| Formula | System | Theory | Remark | Energy of the activated complex relative to the reactant in the gas phase [eV] |
|---|---|---|---|---|
| elementary step Mo((CH3)3CN)2(N(CH3)2)2(ads) → Mo(CH3C(CH2)(CH3)N)((CH3)3CN)(N(CH3)2)2(ads) + H(ads) on CO-precovered Mo(110) (9.1 CO nm⁻²) | 1.75 nm² cell | RPBE//rev-vdW-DF2 | the barrier may be far too high, as the path may not begin at the reactant's lowest pose | 3.29 |
| reaction Ru(Me-amd)2(CO)2* → Ru(Me-amd)2(CO)* + CO* on Ru(10-15) precovered with 10.6 B per nm² | 1.69 nm² cell, Me-amd: N,N'-dimethylacetamidinate | rev-vdW-DF2 | this method missed its lab check on clean surfaces' barriers; the barrier may be far too high, as the path may not begin at the reactant's lowest pose; the saddle has no imaginary mode on a rigid slab; the surface itself rearranges; the search may have missed a lower arrangement of the layer | -3.02 |
| reaction Ir(EtCp)(CO)2* → Ir(EtCp)(CO)* + CO* on Ir(111) precovered with 5.6 CO per nm² | 1.61 nm² cell | RPBE//rev-vdW-DF2 | any barrier to entering the layer is left out | 0.77 |
| breakdown of RhCl(PF3)2* into RhCl(PF3)* and PF3* on an Rh(211) surface carrying a preadsorbed H layer of 11.2 atoms per nm² | 1.78 nm² cell | rev-vdW-DF2 | this method missed its lab check on clean surfaces' barriers; an earlier saddle may be higher; a reactant or product has no intact minimum | -3.32 |